Calculated properties

H-terminated Si(100)-(2×1), one H per surface dimer atom, reaction Si-H* + Ge2H6 → Si-GeH3* + GeH4, slab cell with a surface area of 1.18 nm² by r2SCAN+rVV10 => H–Ge separation at the saddle point for the bond that forms 1.72 Å, Ge–Si separation at the saddle point for the bond that forms 3.00 Å, d_TS(Si–H) of the bond cleaved in the reaction 1.78 Å, Ge-Ge distance at the transition state, for a bond that the reaction breaks 2.86 Å, lower bound on ν_imag of the transition state 441 cm-1
TaF5⁺ + AsH3 + 2e⁻ channel in electron ionization of gas-phase TaF5(AsH3) by ωB97M-V//ωB97X-D3(BJ) (remark: not checked against measurements) => 0 K thermochemical limit for the reaction 13.80 eV
clean (10-10)-oriented AlN surface, surface Al atom (bonded to 3 N, and to F of the adsorbate; 0.1 Å above the adsorbate-free surface's top heavy atom; one of 2 alike) beside reacted NF3 (split into N (on N) and 3 × F (on Al)), surface coverage 1.08 nm⁻² by r2SCAN ΔSCF on r2SCAN+rVV10 geometries (remark: its lab check passed, but had no case like this; its calibration, in a metal, may not carry over; other products may be lower) => Al 2p3/2 core-level binding energy (CLBE, from the surface's pre-adsorption vacuum level, aligned to one measured peak) 78.17 eV
dissociative (e,2e) reaction of gas-phase SiCl3(NH2) leading to neutral SiCl2(NH2) and the Cl⁺ ion by PBE0-D3(BJ)//ωB97X-D3(BJ) (remark: not checked against measurements) => 0 K thermochemical limit for the reaction 17.61 eV
Si dangling bond (backed by three O) with added OH near the interface of SiO2 on Si0.75Ge0.25(110) strained to Si, 4.3 Å into the a-SiO2 from interface 2 by HISS (remark: one site in one model; the site was built around H, so may be tight; a lower structure may be missing; not checked against measurements) => passivation reaction energy (negative if exothermic) exchanging atoms with O2 molecules and H2 molecules (Fermi level at mid-gap of Si0.75Ge0.25) -5.65 eV, passivation reaction energy (negative if exothermic) from H2O, releasing 1/2 H2 (Fermi level at mid-gap of Si0.75Ge0.25) -2.89 eV
amorphous indium gallium zinc oxide with an atomic ratio of In:Ga:Zn = 5:1:6, O atom (bonded to 3 In and 1 Zn; 3.99 Å from the defect) at interstitial H (charge -1; as H on metal; nearest metals In at 1.9 Å, In at 1.9 Å, In at 2.8 Å, Zn at 3.0 Å and Zn at 3.2 Å) by HSE06 on r2SCAN geometries (remark: such values missed their lab check; a learned potential made the glass; usually not the lowest form at this charge) => ¹⁷O quadrupole coupling C_Q (eQV_zz/h) -1.84 MHz
bare Mo(110), reaction MoO2(acac)2 → C10H13MoO6* + H* (by C-H scission; MoO2(acac)2 = bis(acetylacetonato)dioxomolybdenum) at a full inhibitor layer of acetic acid (bound by AcOH → C2H3O* + O* + ½ H2; 3.9 per nm²), less one molecule per cell,, 1.54 nm² cell, gas at 10 Pa by transition-state theory on rev-vdW-DF2//r2SCAN+rVV10 (remark: not checked against measurements; assumes that the H is carried off; no path to this product was searched; with estimated vibrations) => base-10 logarithm of the per-site net rate in s⁻¹ at 150 °C, assuming no competing reactions 0.3, base-10 logarithm of the per-site net rate in s⁻¹ at 250 °C, assuming no competing reactions 2.7, base-10 logarithm of the per-site net rate in s⁻¹ at 350 °C, assuming no competing reactions 3.9
anatase TiO2 with 1 Ta for Ti and 1 N for O in 16 formula units, lowest arrangement found, stress-free, space group Pm, the ideal anatase cell's axes a ≤ b by r2SCAN+rVV10 (remark: not checked against measurements) => unit-cell edge length a 3.776 Å, unit cell parameter b 3.797 Å, unit cell parameter c 9.568 Å, cell volume per formula unit 34.29 Å3